[PBE+D3] chalcopyrite ZnGeP2 (space group #122), neutral zinc-site vacancy (VZn), 32-atom supercell, elemental reference states: formation enthalpy = 3.1 eV
[DFT-LDA] HfGeO4 (space group I41/a), neutral Ge-on-Hf antisite, 24-atom cell, from the pure elements (remark: doubtful: it includes the strain energy of another functional's geometry): formation enthalpy = 8.4 eV
[PET-OMat-S (machine-learned potential)] NbW2MoS8 (space group P3m1), neutral S vacancy (site 7 of 8), 36-atom cell, from the pure elements (remark: doubtful: it includes the strain energy of another functional's geometry): formation enthalpy = 3.1 eV
[vdW-DF-cx] zinc-blende ZnS, neutral interstitial zinc (Zn(i)), zinc-rich, 32 atoms/cell (remark: doubtful: it includes the strain energy of another functional's geometry): formation enthalpy = 3.8 eV
[DFT (PBE)] hexagonal GeSb4Te7 (space group P-3m1), neutral Te interstitial, 36-atom cell, from the pure elements: formation enthalpy = 1.3 eV
[LAK] tetragonal TaGaSr2O6 (space group #87), neutral oxygen-site vacancy (VO) (6-fold site), 30-atom supercell, elemental reference states (remark: doubtful: it includes the strain energy of another functional's geometry): formation enthalpy = 6.3 eV
[PET-OMAD-S (machine-learned potential)] trigonal NbSiC2 (space group #156), neutral niobium-site vacancy (VNb) (site 1 of 2), 32-atom supercell, elemental reference states: formation enthalpy = 3.8 eV
[DFT (PBE)] tetragonal SnCSi6 (space group #111), neutral carbon-site vacancy (VC), 32-atom supercell, elemental reference states: formation enthalpy = 0.5 eV
[DFT (PBE)] trigonal Ga6PAs3Sb2 (space group #156), neutral gallium-site vacancy (VGa) (site 2 of 6), 36-atom supercell, elemental reference states: formation enthalpy = 1.4 eV
[PBE+D3(BJ)] 1T-TiS2, neutral interstitial sulfur (S(i)), biaxially strained by +1.5% in the (0001) plane, supercell of 27 atoms, titanium-rich: formation enthalpy = 3.9 eV
[DFT (PBEsol)] monoclinic Ta2YLaO8 (space group #3), neutral interstitial tantalum (Ta(i)), 24-atom supercell, elemental reference states: formation enthalpy = 4.3 eV
[DFT (PBE)] Ti2HfCN2 (space group P3m1), neutral C interstitial, 24-atom cell, from the pure elements: formation enthalpy = 5.2 eV
[DFT-LDA] Si-II, neutral hydrogen interstitial (H(i)), 32-atom supercell, elemental reference states (remark: doubtful: it includes the strain energy of another functional's geometry): formation enthalpy = 0.5 eV
[r2SCAN+rVV10] trigonal Bi2Pb2Te5 (space group #164), neutral tellurium-site vacancy (VTe) (next to 6 Bi), 36-atom supercell, elemental reference states (remark: doubtful): formation enthalpy = 2.0 eV
[PET-OMat-S (machine-learned potential)] monoclinic SnZrS2Se2 (space group #6), neutral selenium-site vacancy (VSe) (next to 2 Sn and 1 Zr), 24-atom supercell, elemental reference states (remark: doubtful: it includes the strain energy of another functional's geometry): formation enthalpy = 0.8 eV
[DFT (PBE)] HfZrO4 (space group P21/m), neutral Hf vacancy, 24-atom cell, from the pure elements (remark: doubtful: it includes the strain energy of another functional's geometry): formation enthalpy = 17.2 eV